the gas-phase abstraction Ru(Me-amd)2(CO)2 + OH → Ru(CH3NC(CH2)NCH3)(Me-amd)(CO)2 + H2O (Me-amd: N,N'-dimethylacetamidinate) was studied in PBE0-D3(BJ)//ωB97X-D3(BJ) (remark: the same calculation in ωB97M-V missed its lab check on transition metals' reaction enthalpies), where its H(products) − H(reactants) at 298 K equals -94.7 kJ/mol. An F atom (bonded to W, and to Zr of the surface; one of 3 alike) of intact adsorbed WF6 on hydroxylated monoclinic ZrO2(-111), with 4.5 bridging OH per nm² (coverage 0.75 per nm²) was studied in r2SCAN ΔSCF on r2SCAN+rVV10 geometries (remark: its lab check passed, but had no case like this; a bond of the surface opens), where its F 1s BE (vs. E_vac of the adsorbate-free surface, one-point calibration to experiment) equals 689.76 eV. A Bi atom occupying an Y lattice site (Bi_Y) in cubic Y2O3 [Ia-3] (charge -3, spin 1/2, on the Y site with 6 O at a mean 2.28 Å, about C1 symmetry, nucleus: O with 3 Y at 2.13 to 2.25 Å, 2.85 Å from the atom with the most spin) was studied in HSE06 hybrid DFT (remark: this charge is never the stable one), where its p-orbital spin population in the atom's PAW sphere equals 0.051 electrons. interstitial C near the interface of amorphous SiO2 on amorphous InGaZnO4 (1.4 Å into the amorphous InGaZnO4 from interface 2, bonded to 1 Ga + 2 O at charge +2, bonded to 2 O + 1 Zn at charge 0) was studied in TASK (remark: one site in one model; a metastable level in HSE06; the glass itself may hold the carrier; includes a wider rearrangement of the stack; not converged with the cell's size; the same calculation in HSE06 missed its lab check), where its (+2/+1) charge transition level above the VBM of amorphous InGaZnO4 equals 2.24 eV. Within r2SCAN+rVV10 on rev-vdW-DF2 geometries, an ordered monolayer of the amine C4H11N (R-NH2 → RNH2*, R = butyl) on clean silver (111) surface (grafting density 3.97 molecules/nm², 2 per simulation cell) (remark: not checked against measurements) is found to have a bare-surface work function Φ_0 of 4.55 eV. Within dielectric-dependent r2SCAN hybrid on r2SCAN geometries, O substituting for Si at the Lomer dislocation in Si [Fd-3m] (Burgers vector 1/2⟨110⟩, line along ⟨110⟩, glide plane (001), core structure: 5/7 ring, one defect per 15.4 Å of line) (remark: the same calculation in r2SCAN missed its lab check; the crystal between the cell's cores is strongly sheared) is found to have a segregation energy to the dislocation for charge state 0, sign chosen so that positive means attraction of 1.67 eV. Within r2SCAN meta-GGA, an O atom (bonded to 2 Ga and 1 Zn; 2.67 Å from the defect) at an O vacancy (charge 0; the missing O was bonded to 1 In, 1 Ga and 1 Zn; nearest metals Ga at 1.6 Å, In at 1.6 Å, Zn at 2.0 Å, In at 3.3 Å and Zn at 3.4 Å) in amorphous In-Ga-Zn-O (In:Ga:Zn = 2:1:2) (remark: not checked against measurements; a learned potential made the glass; with the core hole its sign may differ) is found to have an initial-state chemical shift of the O 1s binding energy from its mean in the defect-free film of 0.28 eV and an O 1s binding energy shift in the initial-state approximation, relative to the same atom without the defect of -0.13 eV. Within r2SCAN-D4//ωB97X-D3(BJ), the gas-phase reaction MoH2Cp2 + SiF(OSiH3)3 → MoH2CpF + Si(OSiH3)3(cyclo[CHCHCHCHCH]) (second reactant: a molecular model of a fluoride; surface modeled: silica) (remark: not checked against measurements) is found to have a H(products) − H(reactants) at 298 K of 239.6 kJ/mol. Within ωB97M-V//ωB97X-D3(BJ), gaseous La(OH)(OiPr)2 (name: hydroxodiisopropoxolanthanum) is found to have an energy change of the cation on relaxation from the neutral geometry of -0.87 eV and an energy change on structural relaxation of the anion after vertical electron attachment of -0.04 eV. Within harmonic transition-state theory on optB88-vdW//rev-vdW-DF2, the elementary step Ti(CH3C(CH3)O)* ⟶ Ti* + CH3C(CH3)O* on Si/Ti-terminated Ti5Si3(0001) (remark: the same calculation in rev-vdW-DF2 missed its lab check on barriers; the program warned about an electronic state) is found to have a log10 of the site-normalized backward rate constant in s⁻¹ at unit coverages, 300 °C of 7.3. rutile GeO2 (P42/mnm) doped with Sb on 2.08% of the Ge sites (7.5×10²⁰ cm⁻³) (regularly spaced neutral dopants, constrained to the pristine r2SCAN cell, no SO coupling) was studied in r2SCAN meta-GGA (remark: not checked against measurements), where its E_F − E_C (undoped host with the same number of electrons in jellium) equals 0.897 eV. Within transition-state theory on r2SCAN+rVV10, the reaction Si-O + H2 → Si-H + H-O of one molecule with one Si-O bond in densified amorphous SiO2 (at one 1.63 Å bond picked as typical, with the attacked Si bonded to 4 O, and the leaving O to 2 Si at an angle of 131° to the bond) (remark: not checked against measurements; the glass is a bond-switching model; a higher saddle may lie on the way; no tunnelling or back reaction) is found to have a pre-exponential factor including the ZPE term at 900 °C (log10 of the value in s⁻¹) of 11.8. An O atom (bonded to 1 In and 2 Ga; 2.62 Å from the defect) at an O vacancy (charge 0; the missing O was bonded to 3 Ga; nearest metals Ga at 1.6 Å, Ga at 2.0 Å, Ga at 2.1 Å, In at 3.3 Å and Ga at 3.4 Å) in amorphous In-Ga oxide (In:Ga = 1:2) was studied in HSE06 on r2SCAN geometries (remark: such values missed their lab check; a learned potential made the glass; includes a lasting rearrangement of the glass), where its oxygen-17 quadrupolar coupling C_Q equals 3.68 MHz. A Ga atom (bonded to 4 O; 3.61 Å from the defect) at an O vacancy holding one H (charge -1; as H on metal; the missing O was bonded to 2 Ga and 2 Zn; nearest metals Ga at 1.8 Å, Zn at 2.1 Å, Zn at 2.1 Å, Ga at 2.4 Å and Ga at 3.3 Å) in amorphous Ga-Zn mixed oxide with a molar Ga-to-Zn ratio of 2:1 was studied in HSE06 on r2SCAN geometries (remark: such values missed their lab check; a learned potential made the glass; metals trap two of the electrons; includes a lasting rearrangement of the glass), where its gallium-71 quadrupolar coupling C_Q equals 23.6 MHz. The reaction SiH4(g) → SiH3* + H* (dissociative adsorption) at the two atoms of one dimer (bare Ge and bare Ge) on silicon (001) with a three-layer germanium overlayer and a clean (2×1) surface (slab model with a 2.36 nm² lateral cell) was studied in r2SCAN+rVV10 (remark: not checked against measurements), where its E_ads before reaction (negative = bound) equals -0.39 eV and its reaction energy ΔE, separated reactants → product equals -1.50 eV. yttrium and tungsten co-doped ZrO2, antipolar orthorhombic phase (Pbca), at 6.25% and 3.12% of cation sites, respectively (zero stress, one Zr29Y2WO64 special quasirandom structure (SQS)) was studied in HSE06 on r2SCAN+rVV10 geometries (remark: not checked against measurements), where its relative energy (polar Pca2_1 phase = 0) equals -7.4 meV per formula unit.